Simulation summary

According to r2SCAN meta-GGA, the Hf-Pd compound Hf3Pd5 (P4/mmm, #123) has a K_0 of 174 GPa. At the MACE-MPA-0 (machine-learned potential) level, Ti2MnFePt2Al2 (P-4m2, #115) (remark: without LO-TO splitting) shows a highest phonon wavenumber at q = 0 (without LO–TO splitting) of 308 cm^-1.